Cs2SeBr4Cl2 (I4/mmm) was studied in r²SCAN+rVV10, where its largest phonon frequency in the Brillouin zone equals 291 cm^-1, its zone-center wavenumber νLO of the highest longitudinal mode equals 291 cm^-1, its arithmetic mean of the phonon frequencies equals 106 cm^-1, its Debye temperature ΘD based on the mean phonon frequency ⟨ω⟩ equals 204 K, its largest gap in the phonon spectrum equals 37 cm^-1 and its zero-point energy (ZPE) equals 19.8 meV per atom.